Calculated properties

I-4 Cu2ZnSnS4(001) on Cmcm La3TaO7(100) by r2SCAN+rVV10 => interface separation energy 1.75 J/m2, shortest interatomic distance across the interface 2.02 Å, interface dipole potential 2.97 eV
BAs(111)A [F4̄3m]/Pr₂O₂S(0001) [P3̄m1] interface, fit 2 by r2SCAN+rVV10 => interface separation energy 1.57 J/m2, shortest interatomic distance across the interface 1.42 Å, interface dipole potential 1.07 eV
F-43m AlAs(110) on I-42d AgAlTe2(101) by r2SCAN+rVV10 => interface separation energy 0.613 J/m2, shortest interatomic distance across the interface 2.46 Å, interface dipole potential 0.0533 eV
Si(110) [Fd3̄m]/BaSiN₂(010) [Cmce] interface by r2SCAN+rVV10 => interface separation energy 0.523 J/m2, shortest interatomic distance across the interface 3.59 Å, interface dipole potential 3.18 eV
I-42d CuBS2(110) on P42/mmc PtS(101) by r2SCAN+rVV10 => interface separation energy 0.476 J/m2, shortest interatomic distance across the interface 2.03 Å, interface dipole potential -0.336 eV
CuI(110) [F4̄3m]/SnSe(100) [Pnma] interface by r2SCAN+rVV10 => interface separation energy 0.272 J/m2, shortest interatomic distance across the interface 2.39 Å, interface dipole potential 0.759 eV
MgNb₂O₆(100) [Pbcn]/AlGaN₂(100) [Pmc2₁] [wurtzite (11-20)] interface by r2SCAN+rVV10 => interface separation energy 1.76 J/m2, shortest interatomic distance across the interface 1.96 Å, interface dipole potential -3.23 eV
NdBO₃(101) [Pnma]/Al₂O₃(011̄2) [R3̄c] interface by r2SCAN+rVV10 => interface separation energy 1.88 J/m2, shortest interatomic distance across the interface 1.89 Å, interface dipole potential -1.75 eV